r²SCANh run on rhombohedral dysprosium oxyfluoride finished: ε∞ = 3.15, min ω_opt(Γ) = 105 1/cm, highest phonon frequency at Γ with the non-analytical term correction = 593 1/cm
r²SCAN run on CdMg₃S₄ (space group Pmn2₁) finished: ε∞ = 4.11
r²SCANh run on Zr₅SrO₁₁ (space group P2₁/c) finished: ε∞ = 3.80, min ω_opt(Γ) = 48 1/cm, highest phonon frequency at Γ with the non-analytical term correction = 825 1/cm
r²SCAN0 run on GaMgF₅ (space group P1) finished: ε∞ = 1.94, min ω_opt(Γ) = 54 1/cm, highest phonon frequency at Γ with the non-analytical term correction = 754 1/cm
HSE06, on the structure from r²SCAN+U run on Li2FeInO4 (space group I-4m2) finished: ε∞ = 4.38
r²SCANh run on cubic zirconium oxysulfide finished: ε∞ = 6.65, min ω_opt(Γ) = 144 1/cm, highest phonon frequency at Γ with the non-analytical term correction = 636 1/cm
r²SCAN0 run on α′H-Ca2SiO4 (space group Pnma) finished: ε∞ = 2.82, min ω_opt(Γ) = -106 1/cm, highest phonon frequency at Γ with the non-analytical term correction = 1082 1/cm
B3LYP run on Ruddlesden–Popper Zr₂Ba₃O₇ finished: ε∞ = 3.98, min ω_opt(Γ) = 66 1/cm, highest phonon frequency at Γ with the non-analytical term correction = 664 1/cm
HSE06 run on AlLiSi₂O₆ (space group C2/c) finished: ε∞ = 2.71, min ω_opt(Γ) = 129 1/cm, highest phonon frequency at Γ with the non-analytical term correction = 1219 1/cm
HSE06, on the structure from r²SCAN run on V₃K₃O₈ (space group P3̄m1) finished: ε∞ = 3.62
HSEsol run on Zn₃MgTe₄ (space group I4̄2m) finished: ε∞ = 6.76, min ω_opt(Γ) = 56 1/cm, highest phonon frequency at Γ with the non-analytical term correction = 277 1/cm
r²SCAN run on Ga₂SiS (space group I4̄2d) finished: ε∞ = 10.19
HSE06 run on Ga₂Ge₂O₇ (space group C2/c) finished: ε∞ = 3.12, min ω_opt(Γ) = 93 1/cm, highest phonon frequency at Γ with the non-analytical term correction = 989 1/cm
HSE06 run on corundum-type gallium oxide finished: ε∞ = 3.84, min ω_opt(Γ) = 158 1/cm, highest phonon frequency at Γ with the non-analytical term correction = 716 1/cm [measured: electronic permittivity 3.69 (α, corundum)]
r²SCANh run on chalcopyrite zinc silicon arsenide finished: ε∞ = 10.21, min ω_opt(Γ) = 83 1/cm, highest phonon frequency at Γ with the non-analytical term correction = 417 1/cm [measured: electronic permittivity 10.475 (along c)]
r²SCAN run on ErLi₂NaI₆ (space group C2) finished: ε∞ = 3.74
HSEsol run on NbAgCs₂S₄ (space group Fddd) finished: ε∞ = 3.81, min ω_opt(Γ) = 10 1/cm, highest phonon frequency at Γ with the non-analytical term correction = 455 1/cm
PBEsol+U, on the structure from r²SCAN+U run on delafossite cuprous ferrite (space group R3̄m) finished: ε∞ = 10.00
HSE06 run on pseudowollastonite-type strontium metasilicate finished: ε∞ = 2.55, min ω_opt(Γ) = 86 1/cm, highest phonon frequency at Γ with the non-analytical term correction = 1156 1/cm
r²SCAN0 run on lead aluminate (space group Ama2) finished: ε∞ = 3.23, min ω_opt(Γ) = 55 1/cm, highest phonon frequency at Γ with the non-analytical term correction = 978 1/cm
r²SCAN run on V₄SnO₁₂ (space group C2) finished: ε∞ = 3.78, lowest optical phonon frequency = 70 1/cm, highest phonon frequency at Γ with the non-analytical term correction = 1075 1/cm, refractive index for light polarised along the slowest principal axis = 2.07, largest principal component of the Born dynamical charge on vanadium = 5.88 e
HSE06 run on Zn₄KSb₃O₁₂ (space group R3) finished: ε∞ = 3.47, min ω_opt(Γ) = 70 1/cm, highest phonon frequency at Γ with the non-analytical term correction = 737 1/cm
HSE06 run on LiSi₂N₃ (space group Cmc2₁) finished: ε∞ = 3.95, min ω_opt(Γ) = 267 1/cm, highest phonon frequency at Γ with the non-analytical term correction = 1235 1/cm
r²SCAN run on HgMgSe₂ (space group I4̄2d) finished: ε∞ = 6.49